Simulation summary

optPBE-vdW gives CsKRb2Li4Te4 [I4mm] a mean electron effective mass of 0.25 m_e. PBEsol gives Cs3Cd2Cl7 [I4/mmm] (remark: doubtful) a hole mass (harmonic mean over directions) of 0.994 m_e. PBEsol gives orthorhombic GaIn2BAs4 [Pmm2] a volume of 22.7 Å³/atom. LDA predicts that NbMo3V8 [P-4m2] (remark: doubtful: it includes the strain energy of another functional's geometry) has an energy of mixing from NbV2 and MoV2 in the Fd-3m structure of -15.57 meV/atom. PBEsol predicts that V9Ti2Re [Cmmm] (+3% biaxial strain in the (010) plane, other dimensions held) (remark: without LO-TO splitting) has a highest zone-center phonon frequency of 248 cm-1. HSE06@PBE predicts that trigonal Zn2CaP2 [P-3m1] (biaxially strained by +1.5% in the (0001) plane) has a theoretical smallest direct gap of 1.614 eV. HSE12+SOC gives Cd2PdPtH8 [C2/m] a theoretical band gap of 0.00 eV. PBEsol gives NaCa4B3N6 [Im-3m] a static dielectric constant of 16.3. PBEsol+DMFT predicts that orthorhombic Ta2Nb2CN2 [Imm2] has a largest lasting moment of a d shell in the paramagnet of 0.107 μB, a largest instantaneous moment of a d shell of 1.671 μB and a mass enhancement of the quasiparticles of 1.051. r²SCAN gives monoclinic AlLiTe2O8 [C2/m] a volume of 12.5 Å³/atom. r²SCAN predicts that perovskite InBiO3 [Pna21] (+1.5% biaxial strain parallel to (010), zero out-of-plane strain) has a lowest optical phonon at the zone centre (negative if imaginary) of 33.42 cm⁻¹. PBEsol gives monoclinic ordered Mg0.6Hg0.4O [C2/m] an elastic Debye temperature of 266.1 K. vdW-DF2 gives tetragonal ZnRh2Nb [P4/mmm] a formation energy of -0.43 eV/atom. PET-OMat-S (machine-learned potential) predicts that cubic BeO2 [Pa-3] has a volume of 6.7 Å³/atom. optB86b-vdW predicts that ZrAl3-type Pd3In [I4/mmm] (remark: doubtful: the average over energy may be far from the value at the Fermi level itself, and can even change the other way) has a density of states within about 0.2 eV of the Fermi level of 0.451 states/eV per atom. PBEsol gives cubic IrSbTe [P213] a volume of 21.9 Å³/atom. LDA predicts that orthorhombic PdSrO3 [Cmcm] has a formation energy of -1.85 eV/atom. rSCAN gives trigonal Cu2CaS2 [P-3m1] (remark: doubtful: it includes the strain energy of another functional's geometry) a formation energy of -1.11 eV/atom. HISS predicts that monoclinic Ni5Co3 [P2/m] (remark: doubtful: the cell isn't fully relaxed) has a density of states within about 0.4 eV of the Fermi level of 0.270 states/eV per atom, a spin polarisation near the Fermi level of -20.30 % and a largest spin moment on one atom of 2.082 μB. PBEsol predicts that Sc2CuAl3 [Cm] has a bulk modulus of 90 GPa. mTASK gives rhombohedral PdBaO3 [R-3] a hole mass (harmonic mean over directions) of 2.853 m_e. PBEsol gives NiRh3Al8 [Pm-3m] a bulk modulus of 130 GPa. r²SCAN gives tetragonal Pb2Mn [I4/mcm] (+4.5% shear, axes [110] and [001]) a lowest optical phonon at the zone centre (negative if imaginary) of 45.90 cm⁻¹. LDA predicts that orthorhombic GaAl2Mn6Si3 [Immm] has a net magnetic moment of 0.92 μB/atom. HISS+SOC predicts that tetragonal Cd2Tl3Cl7 [I4/mmm] has a lowest optical phonon at the zone centre (negative if imaginary) of -30.24 cm⁻¹. HSE06 predicts that tetragonal Ni5TiP [P4/mmm] has a formation energy of -0.48 eV/atom. HSE06 gives monoclinic AlPbAgTe3 [Cm] a volume of 35.0 Å³/atom. HSE06 gives rhombohedral Zn3Cd2NiO6 [R3] a volume of 13.2 Å³/atom. PBEsol gives Ti3MnFe2 [P4/mmm] (at 2 GPa) a lowest optical phonon at the zone centre (negative if imaginary) of 115.8 cm⁻¹. HSE06 predicts that rhombohedral PtPdH6 [R-3] has a volume of 8.7 Å³/atom. r²SCAN gives Sr2Mg2Zn2Si3Ge [C2] a density of states within about 0.2 eV of the Fermi level of 0.193 states/eV per atom. SCAN predicts that tetragonal ordered BaS0.25Se0.75 [P4/mmm] has a theoretical smallest direct gap of 2.363 eV.